Formula  Case  Functional  Remark  Core-level Rh 3d5/2 binding energy (from the Fermi level, calibrated to one measured line) [eV]  Core-level Rh 3d5/2 binding-energy shift (relative to the substrate's own line) [eV]  Initial-state part of the Rh 3d5/2 shift (relative to the substrate's own line) [eV]  Final-state (screening) part of the Rh 3d5/2 shift (relative to the substrate's own line) [eV]
clean Rh(111)  surface Rh atom (bonded to 9 Rh, and to C and Al of the adsorbate; 0.2 Å above the adsorbate-free surface's top heavy atom) beside intact adsorbed AlMe2(OiPr), coverage = 1.01/nm2  r2SCAN ΔSCF on r2SCAN+rVV10 geometries  its lab check passed, but had no case like this; partly dissociated, with a bond stretched by over 18%; at best metastable, as a reacted form is lower  307.19  -0.02  -0.33  0.31